Simulation summary

HfZr2Fe2Co7 [C2] / PET-OMat-S (machine-learned potential) / transverse sound velocity v<sub>t</sub> of the polycrystalline aggregate 2.588 km s⁻¹ / Debye temperature from elastic constants 363.3 K
MgLi<sub>2</sub>SiSe<sub>2</sub>S<sub>2</sub> [No. 5] / PET-OMat-S (machine-learned potential) / transverse sound velocity v<sub>t</sub> of the polycrystalline aggregate 2.627 km s⁻¹ / Debye temperature from elastic constants 311.5 K
Hf<sub>2</sub>ScRh<sub>2</sub>In<sub>3</sub> [No. 40] / PET-OMat-S (machine-learned potential) / transverse sound velocity v<sub>t</sub> of the polycrystalline aggregate 2.288 km s⁻¹ / Debye temperature from elastic constants 280.2 K
Sc6GeTe4S [C2/m] / r2SCAN / transverse sound velocity v<sub>t</sub> of the polycrystalline aggregate 2.788 km s⁻¹ / Debye temperature from elastic constants 321.3 K
Ca<sub>4</sub>Bi<sub>2</sub>AsPO<sub>12</sub> [No. 8] / PBEsol / transverse sound velocity v<sub>t</sub> of the polycrystalline aggregate 2.496 km s⁻¹ / Debye temperature from elastic constants 342.3 K
BaSrNiF<sub>6</sub> [No. 156] / PBEsol / transverse sound velocity v<sub>t</sub> of the polycrystalline aggregate 2.414 km s⁻¹ / Debye temperature from elastic constants 340.4 K
Al4TeS3Se2 [Cm] / r2SCAN / transverse sound velocity v<sub>t</sub> of the polycrystalline aggregate 2.514 km s⁻¹ / Debye temperature from elastic constants 277.4 K
Li2NiCu9 [P-3m1] / PBEsol / transverse sound velocity v<sub>t</sub> of the polycrystalline aggregate 2.373 km s⁻¹ / Debye temperature from elastic constants 354.5 K
Cs2MgBrCl3 [Immm] / revPBE0 / transverse sound velocity v<sub>t</sub> of the polycrystalline aggregate 1.516 km s⁻¹ / Debye temperature from elastic constants 153.1 K
La<sub>2</sub>PTe [No. 59] / PBEsol / transverse sound velocity v<sub>t</sub> of the polycrystalline aggregate 2.441 km s⁻¹ / Debye temperature from elastic constants 261.5 K
InSnAu<sub>4</sub>Sb<sub>2</sub>Bi<sub>4</sub> [No. 6] / MACE-MPA-0 (machine-learned potential) / transverse sound velocity v<sub>t</sub> of the polycrystalline aggregate 0.723 km s⁻¹ / Debye temperature from elastic constants 80.86 K
CuGaTeS [No. 9] / MACE-MPA-0+D3(BJ) (machine-learned potential) / transverse sound velocity v<sub>t</sub> of the polycrystalline aggregate 2.087 km s⁻¹ / Debye temperature from elastic constants 247.2 K
CdHgZn<sub>6</sub>Te<sub>3</sub>Se<sub>5</sub> [No. 8] / Stillinger-Weber (force field) / transverse sound velocity v<sub>t</sub> of the polycrystalline aggregate 2.197 km s⁻¹ / Debye temperature from elastic constants 246.8 K
Cd4SeTeS2 [Amm2] / PBEsol / transverse sound velocity v<sub>t</sub> of the polycrystalline aggregate 1.695 km s⁻¹ / Debye temperature from elastic constants 187.6 K
CoIrAl<sub>2</sub>O<sub>8</sub> [No. 71] / PBEsol (remark: doubtful) / transverse sound velocity v<sub>t</sub> of the polycrystalline aggregate 4.232 km s⁻¹ / Debye temperature from elastic constants 667.9 K
PbCdSn<sub>2</sub>TeSe<sub>3</sub> [No. 47] / PBEsol / transverse sound velocity v<sub>t</sub> of the polycrystalline aggregate 1.915 km s⁻¹ / Debye temperature from elastic constants 212.3 K